DFT results

Q: What does r2SCAN meta-GGA give for a (0 1 0) slab of Ca3Cu4Si2 (calcium copper silicide) in C2/m (6.0 Å thin film)?
A: The workfunction is 3.62 eV.